{"formula": "InGaZnO4", "sg": "P2/m", "case": "Zn–Zn defect pair (Zn_Ga–Zn_Ga), Ga and Zn ordered in rows, charge 0, spin 1, about C2h symmetry, nucleus: O with 3 Zn at 2.01 to 2.04 Å, with the most spin, mean of 2 alike", "xc": "HSE06", "¹⁷O HFC principal value Aii (lowest in magnitude) [MHz]": 30.6, "principal component of A(¹⁷O) with the second-largest magnitude [MHz]": 35.8, "¹⁷O principal hyperfine coupling constant (largest in magnitude) [MHz]": -147, "A_iso^core(¹⁷O) [MHz]": 53.5}
{"formula": "OH-terminated amorphous SiO2 (4.1 OH nm⁻²)", "case": "tris(cyclopentadienyl)lanthanum adsorbed, 1.45 nm² cell, gas at 10 Pa", "xc": "transition-state theory on ωB97M-V//r²SCAN+rVV10", "remark": "not checked against measurements; one patch of a glass that a learned potential made; the slab has a lower form", "common logarithm of the fraction of sites occupied by the intact molecule at equilibrium at 250 °C, disregarding reactions": -0.2}